r²SCAN gives La₆SbTe₃S₂ (C2/m) a N(E) within ~0.4 eV of E_F of 0.519 states/eV per atom.

HSE gives the point defect Ba_{La} in LaNi₂In (P6₃/mmc) (substituted fraction x = 1/8) a N(E) within ~0.4 eV of E_F of 0.555 states/eV per atom.

HISS gives NaCaNi₄In₄ (P1̄) a N(E) within ~0.4 eV of E_F of 0.343 states/eV per atom, a highest zone-center phonon frequency of the computed cell of 231.5 1/cm and an enthalpy of mixing ΔH_mix from the C2/m end members NaNi₂In₂ and CaNi₂In₂ of 1.385 meV atom⁻¹.

r²SCAN gives the point defect V_{Au} (q = 0) (next to 4 Mg and 5 Sc) in MgSc₃Au₂ (Pmc2₁) (periodic cell with 24 atoms) a N(E) within ~0.4 eV of E_F of 0.691 states/eV per atom.

HSE gives Pd₂CuIn (I4/mmm) a N(E) within ~0.4 eV of E_F of 0.216 states/eV per atom.

HSE gives V substituting for Cr (site 1 of 2) in Cr3Se4 (P-1) (1 in 12) a N(E) within ~0.4 eV of E_F of 0.022 states/eV per atom, a spin polarisation in the vicinity of the Fermi level of 11.92 %, a total spin moment per cell of 1 Bohr magnetons and a highest spin magnetic moment among all atomic sites of 3.453 Bohr magnetons.

r²SCAN predicts that Hf₃N (P6₃22) has a N(E) within ~0.4 eV of E_F of 0.437 states/eV per atom, an isotropic shear modulus μ (Hill approximation) of 87.62 GPa, a Young's modulus (Voigt–Reuss–Hill average) of 223.9 GPa, an elastic stiffness coefficient c11 of 279.3 GPa, an elastic stiffness coefficient c12 of 120.7 GPa and an elastic stiffness coefficient c13 of 98.07 GPa.

GGA-PBEsol gives VNbMo₂O₁₀ (P4mm) a N(E) within ~0.4 eV of E_F of 0.283 states/eV per atom, a spin polarisation in the vicinity of the Fermi level of -1.82 % and a highest spin magnetic moment among all atomic sites of 0.409 Bohr magnetons.

HSE predicts that the point defect In_{Ta} in TaRe₃S₄Te₄ (R3m) (substituted fraction x = 1/4) has a N(E) within ~0.4 eV of E_F of 0.274 states/eV per atom.

HSE predicts that the point defect V_{Cu} (q = 0) (site 2 of 7) in Cu₁₄ZnGe (Amm2) (periodic cell with 48 atoms) has a N(E) within ~0.4 eV of E_F of 0.238 states/eV per atom.

HSE gives the point defect Nb_{Hf} (site 3 of 3) in Hf₅TiN₆ (P6̄m2) (substituted fraction x = 1/20) a N(E) within ~0.4 eV of E_F of 0.198 states/eV per atom.

HSE predicts that the point defect Baᵢ (q = 0) in barium iron tantalate (P4/mmm) (periodic cell with 30 atoms) (remark: not the ground state) has a N(E) within ~0.4 eV of E_F of 0.078 states/eV per atom, a spin polarisation in the vicinity of the Fermi level of -64.21 %, a total spin moment per cell of 13.78 Bohr magnetons and a highest spin magnetic moment among all atomic sites of 4.051 Bohr magnetons.

HSE predicts that CaMo₂Ge₂C (P4/mmm) has a N(E) within ~0.4 eV of E_F of 0.297 states/eV per atom.

HSE12s gives Cd substituting for In (site 3 of 3) in AgIn5 (P4/mmm) (1 in 20) a N(E) within ~0.4 eV of E_F of 0.395 states/eV per atom.

r²SCAN predicts that Si3CGe2 (Imm2) has a N(E) within ~0.4 eV of E_F of 0.066 states/eV per atom.

r2SCAN+SOC gives the point defect V_{Ge} (q = 0) in Zr₄GaGeC₂ (P6̄m2) (periodic cell with 32 atoms) a N(E) within ~0.4 eV of E_F of 0.387 states/eV per atom.

optB86b-vdW predicts that Ta₂Rh₅Ni (Pbam) has a N(E) within ~0.4 eV of E_F of 0.655 states/eV per atom.

HSE predicts that the point defect Na_{Ta} in A15 Ta₃Sn (substituted fraction x = 1/24) has a N(E) within ~0.4 eV of E_F of 0.667 states/eV per atom.

HSE predicts that the point defect Ga_{Al} in ScNiAl (P31m) (substituted fraction x = 1/9) has a N(E) within ~0.4 eV of E_F of 0.518 states/eV per atom.

GGA-PBEsol predicts that the point defect Mn_{Fe} in FeNiZn₂ (P4mm) (substituted fraction x = 1/8) has a N(E) within ~0.4 eV of E_F of 0.592 states/eV per atom, a spin polarisation in the vicinity of the Fermi level of -10.88 %, a total spin moment per cell of 20.86 Bohr magnetons and a highest spin magnetic moment among all atomic sites of 2.586 Bohr magnetons.

r²SCAN gives the point defect Co_{Ni} (q = 0) in RhCo₂Ni (P4mm) (periodic cell with 32 atoms) a N(E) within ~0.4 eV of E_F of 0.943 states/eV per atom, a spin polarisation in the vicinity of the Fermi level of -59.63 %, a total spin moment per cell of 44.41 Bohr magnetons and a highest spin magnetic moment among all atomic sites of 2.051 Bohr magnetons.

optPBE-vdW predicts that Ir₂GeB₂ (I4/mmm) has a N(E) within ~0.4 eV of E_F of 0.379 states/eV per atom.

BLYP gives Ag3SeF2 (Immm) a N(E) within ~0.4 eV of E_F of 0.234 states/eV per atom.

optPBE-vdW predicts that V6Pd3NiAg2 (C2/m) has a N(E) within ~0.4 eV of E_F of 1.112 states/eV per atom.

HISS predicts that a neutral Ru vacancy in Sc3Ru2IrAl3 (P-62m) (27-atom cell) has a N(E) within ~0.4 eV of E_F of 0.473 states/eV per atom.

r²SCAN predicts that a neutral Rh vacancy in RhCo2Al3 (P4/mmm) (24-atom cell) has a N(E) within ~0.4 eV of E_F of 0.353 states/eV per atom, a spin polarisation in the vicinity of the Fermi level of 35.25 %, a total spin moment per cell of 2.704 Bohr magnetons and a highest spin magnetic moment among all atomic sites of 0.508 Bohr magnetons.

r2SCAN+rVV10 predicts that Ni₆AgBi (P4/mmm) has a N(E) within ~0.4 eV of E_F of 0.918 states/eV per atom, a spin polarisation in the vicinity of the Fermi level of -51.58 % and a highest spin magnetic moment among all atomic sites of 0.436 Bohr magnetons.

r2SCAN-L predicts that CoCu5Pd3 (Imm2) has a N(E) within ~0.4 eV of E_F of 0.532 states/eV per atom, a spin polarisation in the vicinity of the Fermi level of -35.29 % and a highest spin magnetic moment among all atomic sites of 1.785 Bohr magnetons.

r²SCAN predicts that the point defect Mn_{Fe} (next to 4 Fe and 4 Ni) in Fe₆Co₂PtNi (P4mm) (x_Mn = 16.7%) has a N(E) within ~0.4 eV of E_F of 0.575 states/eV per atom, a spin polarisation in the vicinity of the Fermi level of -53.20 %, a total spin moment per cell of 23.03 Bohr magnetons and a highest spin magnetic moment among all atomic sites of 3.491 Bohr magnetons.

HSE gives the point defect As_{Se} in CuIn₂S₂Se₂ (C2) (substituted fraction x = 1/10) a N(E) within ~0.4 eV of E_F of 0.331 states/eV per atom.

r2SCAN+SOC gives the point defect Si_{Al} (site 3 of 3) in La₂Au₃Al₄Ge (C222) (substituted fraction x = 1/12) a N(E) within ~0.4 eV of E_F of 0.361 states/eV per atom.

GGA-PBEsol predicts that a neutral Rh vacancy (site 1 of 2) in Rh3Pt (I4/mmm) (32-atom cell) has a N(E) within ~0.4 eV of E_F of 1.489 states/eV per atom.